First-principles data

* Ta_4 cluster supported on a MoTe2 monolayer, unreacted with the surface: HSE06+D3(BJ)//r2SCAN+rVV10 (remark: the same calculation in r2SCAN+rVV10 missed its lab check; the flat form isn't level) energy of the heaped or upright form less the flat-lying form -1.32 eV
* bare W(110), surface W atom (bonded to 10 W, and to N of the adsorbate; 0.1 Å above the adsorbate-free surface's top heavy atom; one of 2 alike) beside intact adsorbed NH2, coverage 0.88 per nm²: r2SCAN ΔSCF on r2SCAN+rVV10 geometries (remark: its lab check passed, but had no case like this; at best metastable, as a reacted form is lower) core-level W 4f7/2 binding energy (from the Fermi level, calibrated to one measured line) 31.29 eV, core-level W 4f7/2 binding-energy shift (relative to the substrate's own line) -0.10 eV, initial-state part of the W 4f7/2 shift (relative to the substrate's own line) 0.06 eV, final-state (screening) part of the W 4f7/2 shift (relative to the substrate's own line) -0.16 eV